formula  system  method  CQ(⁷³Ge) [MHz]  quadrupole asymmetry parameter  net unpaired spin inside the atomic Voronoi polyhedron [electrons]
quartz-type germanium oxide  complex formed by a substitutional Al impurity at the Ge site and a substitutional Al impurity at the Ge site, charge -1, spin 1/2, about C1 symmetry, nucleus: Ge with 4 O at 1.70 to 1.75 Å, 4.35 Å from the atom with the most spin  HSE06 hybrid DFT  28.3  0.13  0.000